Computed values

When cubic BN (F-43m) with Si on 3.12% of the B sites (2.7×10²¹ cm⁻³) (periodic array of neutral dopants, at the undoped r2SCAN lattice, no spin-orbit coupling) is calculated with TASK on r2SCAN geometries (remark: the same calculation in HSE06 missed its lab check), the calculated change in the band gap on doping (between the host-like band edges) is -0.223 eV.
When a C3≡Si• dangling bond near the SiO2/4H-SiC(11-20) interface (0.8 Å into the 4H-SiC from interface 1, total charge 0, reaction: Si-H + H2O → Si-OH + H2) is calculated with HSE06 (remark: one path at one site in one model; more than one step, with one saddle converged; not checked against measurements), the energy of the transition state relative to the neutral passivated site alone and H2O in the gas is 1.58 eV.